At the HSE06 level, the (101) surface of chalcopyrite AgInSe2 (I-42d) (ending in Ag over Se and Ag, from the bulk band edges) shows an electron affinity of 4.92 eV.

According to HSE06, Ca3 In1 P3(001) surface (Pnma) (top layer Ca, then Ca and P, from the bulk band edges) has an electron affinity of 1.32 eV.

At the HSE06 level, the (20-1) surface of Cd3Tl2Sb3 (C2/m) (ending in Tl over Cd, from the bulk band edges) shows an electron affinity of 3.84 eV.

According to r2SCAN, the (101) surface of Zn2SiO4 (I-42m) (ending in O over Zn, from the bulk band edges) has an electron affinity of 4.17 eV.

According to HSE06, monoclinic NiP2(100) surface (C2/c) (top layer P, then Ni, from the bulk band edges) has an electron affinity of 4.48 eV.

According to r2SCAN+rVV10, vacancy-ordered double perovskite Cs2TeBr6(110) surface (top layer a half layer of Br, then Cs2TeBr2, from the bulk band edges) has an electron affinity of 4.38 eV.

According to r2SCAN+rVV10, Cu1 In1 S1 Te1(011) surface (I2_12_12_1) (top layer Te, then In, from the bulk band edges) has an electron affinity of 4.60 eV.

At the r2SCAN level, Ge1 S8 V4(110) surface (I-4m2) (top layer 2 S, then 2 S and 2 V, from the bulk band edges) shows an electron affinity of 5.15 eV.

At the HSE06 level, H6 Li2 O6 Sn1(011) surface (P2_1/c) (top layer a half layer of H, then Li, from the bulk band edges) shows an electron affinity of 1.46 eV.

According to HSE06, La2 S2 Te1(0001) surface (P-3m1) (top layer S, then La, from the bulk band edges) has an electron affinity of 3.49 eV.

According to r2SCAN, Co1 F1 S1(110) surface (P2/m) (top layer F, then S, from the bulk band edges) has an electron affinity of 4.67 eV.

According to HSE06, As2 O1 Sr4(101) surface (I4/mmm) (top layer a half layer of SrO, then Sr, from the bulk band edges) has an electron affinity of 0.85 eV.

According to HSE06, the (110) surface of Pt3V2S8 (Pbam) (ending in Pt over S, S and V, from the bulk band edges) has an electron affinity of 4.75 eV.

At the HSE06 level, Ba1 Mg1 O8 Si2 Sr2(10-10) surface (P-3m1) (top layer a half layer of BaMg, then 2 O and SrSiO2, from the bulk band edges) shows an electron affinity of -1.62 eV.

According to r2SCAN+rVV10, rhombohedral perovskite CsGeCl3(10-10) surface (top layer 2 Cl, then CsGe, from the bulk band edges) has an electron affinity of 3.00 eV.

According to r2SCAN, F2 Na1 Nb1 O2(100) surface (P2_1/c) (top layer F, then Na, from the bulk band edges) has an electron affinity of 3.51 eV.

According to HSE06, the (110) surface of SrCaAuBi (F-43m) (ending in SrCaAuBi over SrCaAuBi, from the bulk band edges) has an electron affinity of 2.80 eV.

According to HSE06, Ba2 O10 P2 U1(001) surface (C2/m) (top layer O, then O and Ba, from the bulk band edges) has an electron affinity of 3.27 eV.

According to r2SCAN, the (101) surface of Nd3ReO7 (Cmcm) (ending in O over O and O, from the bulk band edges) (remark: 4f levels left out) has an electron affinity of 3.36 eV.

At the HSE06 level, C13H10CdFNO5(011) surface (P-1) (top layer H, then CH2, from the bulk band edges) shows an electron affinity of 2.64 eV.

According to HSE06, Hf1 Pt4 Sb4 Ti2(101) surface (I-42m) (top layer Sb, then Pt, from the bulk band edges) has an electron affinity of 3.60 eV.

At the r2SCAN level, the (001) surface of anatase TiO2 (I41/amd) (ending in O over Ti, from the bulk band edges) shows an electron affinity of 4.67 eV. When TiO2 (anatase, I41/amd) is measured, the electron affinity is 4.1 eV (conduction band minimum relative to vacuum).

At the HSE06 level, Cu1 Li2 O8 W2(101) surface (P-1) (top layer O, then Li, from the bulk band edges) shows an electron affinity of 4.57 eV.

At the r2SCAN+U level, Mn1 O6 Se2(001) surface (P2_1/c) (top layer a half layer of Mn, then O, from the bulk band edges) shows an electron affinity of 6.23 eV.

At the HSE06 level, Cr1 F6 Mo1(11-20) surface (R-3) (top layer F, then F and F, from the bulk band edges) shows an electron affinity of 3.87 eV.

At the r2SCAN+rVV10 level, Sn2H3CPO3Cl2(001) surface (P-1) (top layer Sn, then Cl, from the bulk band edges) shows an electron affinity of 2.43 eV.

According to r2SCAN, chalcopyrite CuInS2(101) surface (top layer S, then In, from the bulk band edges) has an electron affinity of 4.95 eV. Experiment gives CuInS2 (chalcopyrite, I-42d) an electron affinity of 4.04 eV.

At the r2SCAN level, Cs1 O6 U1 V1(100) surface (P2_1/c) (top layer Cs, then O, from the bulk band edges) shows an electron affinity of 2.34 eV.

At the HSE06 level, Al2 S4 Sr1(011) surface (Cccm) (top layer 2 S, then Al, from the bulk band edges) shows an electron affinity of 2.34 eV.

At the r2SCAN+U level, Ba2 O6 Ti1 V1(110) surface (I4/mmm) (top layer Ba2O2, then TiVO4, from the bulk band edges) shows an electron affinity of 1.45 eV.

According to r2SCAN, Cl1 O4 Sb3(210) surface (P2/c) (top layer SbOCl, then Sb, from the bulk band edges) has an electron affinity of 3.02 eV.

According to HSE06, Mg2 Ni1 O8 Ta2(001) surface (C2/c) (top layer O, then 2 O, from the bulk band edges) has an electron affinity of 2.95 eV.